At the MACE-MPA-0 (machine-learned potential) level, Ni$_2$AlO$_4$ (Fd$\bar{3}$m, cubic) shows a volume of 10 Å³ per atom.

At the PBE+U level, cubic RbNiF$_3$ (Pm$\bar{3}$m, cubic) (remark: doubtful) shows a hole mass (harmonic mean over directions) of 2.660 m_e.

According to GFN1-xTB (tight binding), CuPt-ordered In$_2$PAs ((0001) biaxial strain, ε = +2%) has a lowest optical phonon at the zone centre (negative if imaginary) of 31.45 cm⁻¹.

At the vdW-DF-cx level, SnZnSe2 (P4mm) (on the lattice of SnZnS2) shows a density of states within about 0.2 eV of the Fermi level of 0.293 states/eV per atom and a mean Fermi velocity of 4.994 10⁵ m/s.